Computed values

| Compound | Symmetry | System | Functional | Elastic tensor component C44 [GPa] | Hill-averaged Poisson ratio | Longitudinal sound speed in the polycrystalline material [km/s] | vt (polycrystal) [km/s] | Debye characteristic temperature from elastic data [K] |
|---|---|---|---|---|---|---|---|---|
| Cr4Al | I4/m | - | PET-OMat-S (machine-learned potential) | 105.4 | 0.271 | 7.097 | 3.978 | 575.3 |
| GaAl4P5 | I-4m2 | constrained to the GaAl4As5 lattice | MACE-MPA-0 (machine-learned potential) | 49.52 | 0.199 | 6.835 | 4.188 | 480.9 |